Computed values

At the MACE-MPA-0 (machine-learned potential) level, rock salt zirconium nitride (Fm3̄m) ((001)-plane biaxial strain: +3%, cell clamped out of plane) (remark: without LO-TO splitting) shows a highest Γ-point phonon frequency of 391 1/cm.

According to DFT-PBEsol, BaSrHf₂O₆ (P4/mmm) (+2.4% axial strain in the [110] direction) has a V/N of 14.2 Å³ per atom.

According to PBE+D3(BJ), WMo₃Se₈ (Pmm2) has a hole effective mass (harmonic mean over directions) of 0.904 m₀.

At the r2SCANh level, SnGe₂Si₂ (R3m) (at 2 GPa) shows a calculated energy gap of 0.62 eV.